First-principles data

r2SCAN+rVV10 predicts that polar o-HfO₂ with 12.5% of the cations replaced by Gd and 3.12% of the O sites left vacant as compensation (clamped to the polar phase's (111) plane at -2% biaxial strain, in its own lowest orientation, one quasi-random Hf28Gd4O62 cell) has a Gd effective coordination number of 6.9, a mean interatomic distance from Gd to its bonded neighbors of 2.309 Å, a Hf effective coordination number of 6.6, a mean interatomic distance from Hf to its bonded neighbors of 2.117 Å, an O effective coordination number of 3.4 and a mean interatomic distance from O to its bonded neighbors of 2.130 Å.

HSE06 gives interstitial Ge in zinc-blende AlAs (F-43m) (in the lowest form on its migration path) (remark: not checked against measurements) a one third of the trace of the isotropic elastic dipole tensor, Tr(P)/3, in the +2 charge state with the Fermi energy at the valence-band edge (positive if the defect expands the lattice) of 7.3 eV.

TASK on r2SCAN geometries predicts that GaAlAs₂:Cd (P-4m2, 12.5% of Ga sites, [Cd] = 1.4×10²¹ cm⁻³) (ordered alloy, periodic array of neutral dopants, at the undoped r2SCAN lattice, no spin-orbit coupling) (remark: not checked against measurements) has a height of the valence-band maximum (VBM) above the Fermi energy of 0.248 eV and a distance of the Fermi level below the bottom of the conduction band of 2.260 eV.

HISS predicts that carbon substituting for oxygen near the interface of amorphous SiO₂ on amorphous InGaZnO₄ (5.4 Å into the amorphous InGaZnO4 from interface 1) (remark: one site in one model; shallow levels aren't counted; includes a wider rearrangement of the stack; a lower state of another sort isn't counted; its depth differs with its charge) has a stable defect charge at EF − EV = 0, with EV that of a-InGaZnO₄ of 6 e and a stable charge state at the CBM of amorphous InGaZnO₄ of 2 e.

HSE06 predicts that Sb_Si–Au_Si in Si (in its lowest form at each charge) has a charge-state -1 relaxation volume, Fermi level pinned to the valence band edge of 15.0 Å³, a relaxation volume at charge -1, Fermi level at the bottom of the conduction band of 17.8 Å³, a lowest (most negative or least positive) strain derivative of the formation energy among defect orientations, (001) biaxial tension, charge state -1, Fermi level at the valence band maximum of -159 meV/%, a largest (most positive) strain derivative of the formation energy among defect orientations, (001) biaxial tension, charge state -1, Fermi level at the valence band maximum of -93 meV/%, a rate of change of the formation energy with uniaxial-stress tensile strain along [110], q = -1, Fermi energy at the valence band edge, lowest value over orientations of -97 meV/% and an upper limit over orientations of the formation energy vs. tensile strain slope, uniaxial stress along [110], charge -1, Fermi energy at the valence band edge of -18 meV/%.

r2SCAN on HSE06 geometries gives Ca on Hf's site next to Ta on Hf's site in monoclinic HfO2 (P21/c) (charge -2, spin 1/2, about C1 symmetry) a total net spin on calcium atoms of 0.00 electrons, a total net spin on hafnium atoms of 0.12 electrons, a total net spin on oxygen atoms of 0.26 electrons and a total net spin on tantalum atoms of 0.62 electrons.

HSE06 on r2SCAN geometries gives an O atom (bonded to 3 In at 2.00 to 2.21 Å) in amorphous ternary oxide containing indium and zinc in a mole ratio of 5 to 1 (defect-free, quenched sample 5) (remark: such values missed their lab check; a learned potential made the glass) a ¹⁷O quadrupole coupling constant (C_Q) of 4.65 MHz.

HISS predicts that a Si vacancy near the Si₄O₅N₂/Si(001) interface (0.6 Å into the Si from interface 2, at a site bonded to 2 O + 2 Si) (remark: one site in one model; one charge is only metastable; includes a wider rearrangement of the stack; the carrier is trapped on other atoms nearby; its rebonding leaves an atom further out short of a bond; the same calculation in HSE06 missed its lab check) has an Et − Ev (+2/+1), Si of -0.01 eV.

HSE06 ΔSCF on r2SCAN+rVV10 geometries gives a surface Zn atom (bonded to 3 O, and to C of the adsorbate; 1.0 Å below the adsorbate-free surface's top heavy atom) beside reacted ZnEt2 (split into C2H5Zn (on O) and C2H5 (on Zn)) on hydroxylated wurtzite ZnO(0001) (5.6 bridging OH/nm²) (coverage 0.92 per nm²) (remark: its lab check passed, but had no case like this; the slab has an unscreened polarization field; the slab's own field lowers the top's lines by roughly 0.2 eV against the substrate's; its calibration, in a metal, may not carry over; other products may be lower) an EB(Zn 2p3/2) (adsorbate-free surface E_vac = 0, calibrated to one experimental line) of 1023.99 eV.

HSE06 + a hydrogenic model with r2SCAN's band mass predicts that interstitial Li in InAl3As4 (P-43m) (an ordered alloy) (remark: a lower state may be missing; this method missed its lab check) has an ε(+/0) − Ev of 2.10 eV and an Ec − ε(+/0) of 0.06 eV.

B3LYP-D4/C-PCM gives OH⁻ attack on a SiF₃-OSi(OH)₃ cluster representing SiO₂ with Si–O bond rupture in aqueous medium (1 further explicit water, etchant at 1 mol/L, associative path) (remark: this method missed its lab check; with so few waters the barrier may be far off) a ΔG at 25 °C from the lower to the upper of the two points defining the ωB97M-V barrier of 99.9 kJ/mol.

LAK on r2SCAN geometries predicts that an H atom (neighbours In at 1.83 Å (which has 5 O), In at 1.85 Å (5 O); nearest O at 2.37 and 2.57 Å) at interstitial H (charge -1; as H on metal; nearest metals In at 1.8 Å, In at 1.9 Å, Zn at 2.9 Å, Zn at 3.0 Å and Zn at 3.2 Å) in amorphous ternary oxide containing indium and zinc in a mole ratio of 1 to 1 (remark: such values missed their lab check, which had only other elements; a learned potential made the glass; usually not the lowest form at this charge) has a nuclear quadrupole coupling constant C_Q of ²H of 0.083 MHz and an asymmetry parameter of the nuclear quadrupole interaction of 0.07.

PBEsol on HSE06 geometries predicts that S_C–S_C in 4H-CSi (4H polytype, charge +1, spin 1/2, on the hexagonal site of C and the quasi-cubic site of C, about Cs symmetry, nucleus: C with 4 Si at 1.88 to 1.89 Å, 3.56 Å from the atom with the most spin, mean of 2 alike) has an A_iso(¹³C) of 31.3 MHz, a ¹³C anisotropic hyperfine parameter b (A∥ = a + 2b) of 0.19 MHz and an atomic spin population (Voronoi partitioning) of 0.006 electrons.

rev-vdW-DF2 gives the reaction Co(Me-amd)2* + H* → Co(Me-amd)* + HMe-amd* on Si-terminated CoSi2(111) precovered with 8.1 H per nm² (1.49 nm² cell, HMe-amd: N,N'-dimethylacetamidine, Me-amd: N,N'-dimethylacetamidinate) (remark: this method missed its lab check on clean surfaces' barriers; the layer has a lower arrangement that the search missed; the clean surface's cell may differ in width) a change in apparent activation energy relative to the clean surface, both measured from the gas phase of 0.24 eV.

r2SCAN+rVV10 predicts that a neutral In atom on Al's site in clean AlSb(110) (1.61 nm² cell) (remark: this method missed its lab check) has an E_seg(6→surface), negative = favourable of -0.30 eV, a segregation energy from the 6th to the 2nd atomic layer, negative if favorable of -0.05 eV, an E_seg (layer 6 → layer 3), negative if favorable of -0.02 eV and an energy of the atom in the fourth layer relative to the sixth layer of 0.00 eV.

LC-ωPBE-D3(BJ)/SMD//B3LYP-D4 predicts that Zr(OH)₃-OZr(OH)₃ + NH₂OH(aq) (Zr–O cleavage, attack via the etchant's O, ZrO₂ cluster model) (3 further explicit waters, etchant at 1 mol/L, a path on which the metal first binds the new group) (remark: this method missed its lab check; in ωB97M-V/SMD it lies below a neighboring minimum, so is no barrier from that side; includes the metal's uptake of water; the metal may hold too few waters; forms with a further bridge, which can be much lower, were left out) has a free energy of TS1 (Zr–O formation with H transfer) relative to the isolated reactants at 25 °C of -51.0 kJ/mol.

HISS gives Ca on In's site in bixbyite In2O3 (Ia-3) (on the In site with 6 O neighbours at a mean 2.18 Å, net spin 1 μB at charge 0 and 0 μB at charge -1) (remark: the same atoms are lower as another defect; such values missed their lab check) an Eem for electron capture at q = 0 (vertical, if radiative) of 0.97 eV.

HSE06 (partly with r2SCAN force constants) + T-matrix and Boltzmann transport predicts that Rh_Ge in zinc-blende GeSi (ordered model, neutral, 1 unpaired electron) (remark: the same calculation in r2SCAN missed its lab check; leaves out scattering by the defect's spin or reorientation; rough, as its electronic state depends on the k-points; the real, disordered material conducts heat much less well) has a number density of defects degrading the 300 K lattice thermal conductivity by 10% of 6.1e+17 cm⁻³ and a number density of defects degrading the 300 K lattice thermal conductivity by 50% of 1.7e+19 cm⁻³.

r2SCAN on r2SCAN+rVV10 geometries gives an F atom (in F3S; bonded to S; F-S 1.60 Å) of reacted SF4 (split into F3S (on O) and F (on Al)) on pristine (0001) facet of α-phase Al₂O₃ (coverage 0.73 per nm²) (remark: other products may be lower) an atoms-in-molecules (AIM) charge on F in the ground state of -0.65 e, an atoms-in-molecules (AIM) charge on F with the core vacancy present and its charge counted of 0.06 e and an increase in the adsorbate's Bader electron population with the core hole (an overestimate of the charge transfer) of 0.31.

RPBE on rescaled r2SCAN geometries predicts that a freestanding 1.24 nm thick membrane with (111) surface orientation, made of Si₂Ti (Fddd, orthorhombic) (with a the shortest axis and c the longest, 20 atomic layers, both faces Si-terminated and cut 0.28 Å above the next Si layer, with 4.4 F atoms/nm² adsorbed in an ordered layer on the top face, 300 K, current along [10-1]) (remark: not checked against measurements; for the clean film: partly reconstructed from the ideal cut) has a fraction of the adsorbate-free film's ballistic conductance along the same lattice direction of 0.980.

HSE06 + transition-state theory with r2SCAN prefactors gives interstitial H in a non-crystalline In-Mg-Zn mixed oxide (In:Mg:Zn = 3:1:2 by moles of metal) (mean over sites) (remark: a learned potential made the glass; not checked against measurements; in r2SCAN it would probably ionise first at some sites) a log10(k/s⁻¹) of the lowest-barrier metal-to-metal H hop at 100 °C, q = -1 of 3.7, a log10(k/s⁻¹) of the lowest-barrier metal-to-metal H hop at 250 °C, q = -1 of 6.5 and a log10(k/s⁻¹) of the lowest-barrier metal-to-metal H hop at 400 °C, q = -1 of 8.1.

PBEsol ΔSCF on r2SCAN+rVV10 geometries gives a Zr atom (bonded to 4 Cl, and to 3 N of the surface) of intact adsorbed ZrCl4 on TiN(111), with a full layer of NH in the places of the next N (coverage 1.08 per nm²) (remark: not checked against measurements; an idealized termination; less sure for a transition metal in a compound) an EB(Zr 3d5/2) + Φ(adsorbate-free surface) − EB(Zr 3d5/2 of Zr bonded to 4 Cl in gas-phase ZrCl₄) of -5.26 eV.

r2SCAN ΔSCF on r2SCAN+rVV10 geometries predicts that a surface Ta atom (bonded to 10 Ta, and to F and S of the adsorbate; level with the adsorbate-free surface's top heavy atom; one of 2 alike) beside reacted SF6 (split into FS (on Ta) and 5 × F (on Ta)) on clean Ta(110) (coverage 0.81 per nm²) (remark: its lab check passed, but had no case like this; other products may be lower) has a Ta 4f7/2 binding energy (referenced to the Fermi level, calibrated to one measured line) of 22.26 eV, a XPS chemical shift of Ta 4f7/2 from the substrate component of 0.70 eV, an initial-state contribution to the Ta 4f7/2 core-level shift relative to the substrate peak of 0.73 eV and a Ta 4f7/2 XPS shift due to final-state effects, measured from the substrate's own peak of -0.03 eV.

optB88-vdW//rev-vdW-DF2 gives C2(ads) on CHC-precovered Rh(211) with a CHC areal density of 3.7 × 10^14 cm⁻² (1.07 nm² cell) (remark: the same calculation in rev-vdW-DF2 missed its lab check on clean surfaces) an E_form using CH₄ gas and H₂ gas as references of 3.70 eV and a change in E_ads with respect to the pristine surface (positive = less strongly bound) of 1.13 eV.

PBEsol (partly with r2SCAN force constants) + T-matrix and Boltzmann transport predicts that W on In's site in ZnInGaO4 (R3m) (ordered model, charge +2, 1 unpaired electron, no free-carrier scattering, 1e20 defects/cm³) (remark: the same calculation in r2SCAN missed its lab check on dopants that give free carriers; the defect's scattering is probably a little low; leaves out scattering by the defect's spin or reorientation; the change in the bonds probably reaches beyond the atoms calculated; the real, disordered material conducts heat much less well; sensitive to a small gap between the defect's levels) has an average inverse relaxation time for phonon-defect scattering at 0.5 THz of 0.071 ns⁻¹, an average inverse relaxation time for phonon-defect scattering at 1 THz of 1.3 ns⁻¹, an average inverse relaxation time for phonon-defect scattering at 1.5 THz of 12 ns⁻¹, an average inverse relaxation time for phonon-defect scattering at 2 THz of 130 ns⁻¹, an average inverse relaxation time for phonon-defect scattering at 3 THz of 65 ns⁻¹ and an average inverse relaxation time for phonon-defect scattering at 4 THz of 100 ns⁻¹.

r2SCAN on r2SCAN+rVV10 geometries predicts that one CH4 molecule in GeS₂ with an amorphous structure (at one cell's bottleneck, centred 2.3 Å from the nearest atom of the undisturbed glass, closest contact H to S 2.63 Å) (remark: not checked against measurements; a learned potential made the glass; the top is approximate, as no saddle converged) has a permeation barrier (highest point on the lowest-barrier path through the glass, relative to the free gas) of 0.78 eV and an ETS − E_min for diffusion (TS: highest point of the easiest path through the glass, min: lowest-energy site) of 0.90 eV.

r2SCAN predicts that a Zn atom (bonded to 4 O; 3.07 Å from the defect) at an O vacancy holding one H (charge -1; as H on metal; the missing O was bonded to 2 In and 1 Ga; nearest metals In at 1.6 Å, Ga at 2.4 Å, In at 2.4 Å, Ga at 2.8 Å and Zn at 3.1 Å) in amorphous In-Ga-Zn oxide (In:Ga:Zn = 2:3:1) (remark: such values missed their lab check; a learned potential made the glass; metals trap two of the electrons, and in HSE06 such forms are almost never as stable as charge +1) has a ⁶⁷Zn NMR quadrupolar coupling parameter C_Q of 31.5 MHz and an asymmetry parameter of the nuclear quadrupole interaction of 0.64.

PBEsol predicts that a supported Fe_5 cluster on a single layer of MoSe₂ (unreacted with the surface) (remark: the same calculation in r2SCAN+rVV10 missed its lab check; the flat form isn't level) has an E_upright/heaped − E_flat of 0.04 eV.

BEEF-vdW on rescaled rev-vdW-DF2 geometries predicts that N diffusion in Ir toward the stepped (211) surface (the most weakly bound atom of an adsorbed layer of 5.5 N atoms/nm² (4 per cell), with the others left on the surface, from its most stable site 2.15 to 4.3 Å deep to that up to 2.15 Å deep) (remark: not checked against measurements) has an overall energy barrier without zero-point correction of 1.54 eV.

PBEsol on HSE06 geometries predicts that Zn_Al–Zn_Al in AlN (charge 0, spin 1, about Cs symmetry, nucleus: Zn with 4 N at 1.94 to 2.30 Å, part of the defect, 1.98 Å from the atom with the most spin) (remark: not a gapped ground state in this method; sensitive to the k-mesh; the isotropic part lacks core polarization) has an a_iso(⁶⁷Zn) of -13.5 MHz and a b(⁶⁷Zn) (hyperfine convention A∥ = a + 2b) of 0.63 MHz.

RPBE on r2SCAN+rVV10 geometries gives a short-circuited bottom SrRuO₃(001) (SrO-terminated) / tetragonal P4mm PbTiO₃(001) / top Au(001) capacitor (17 cation planes thick, ending in TiO2, cubic perovskite SrRuO3 and fcc Au strained to fit the film, abrupt single-domain model, polarized away from the top interface) (remark: not checked against measurements; the top electrode is strained by up to 5.7%; sensitive to the k-mesh; carriers spilled into the film in r2SCAN+rVV10, so barriers and fields reflect a pinned band edge, not the interface) an electric field across the film thickness (negative when opposing the polarisation) of -3.5 MV/cm.

r2SCAN ΔSCF on HSE06 geometries predicts that an Al atom (bonded to 5 O at 1.76 to 2.04 Å; 2.2 Å from the defect's centre; 2.5 Å into the amorphous Al2O3 from the interface) at an O vacancy (charge +2; 1.9 Å into the amorphous Al2O3 from the interface) in a stack of amorphous Al2O3 on amorphous InGa3Zn2O8 (remark: atoms' shifts narrowly missed their lab check; one small model of the interface; the frozen core made Al's shifts 12% off in test molecules) has a core-level shift (CLS) of Al 2p from its mean binding energy inside the pristine (defect-free) amorphous Al₂O₃ of 1.40 eV.